First-principles data

Q: What does r2SCAN+U give for SrEuNBr [P6₃mc]?
A: The ΔE(2+ → 3+) is 0.91 eV per ion and the volumetric shrinkage −ΔV/V on valence change from 2+ to 3+ is 6.3 %.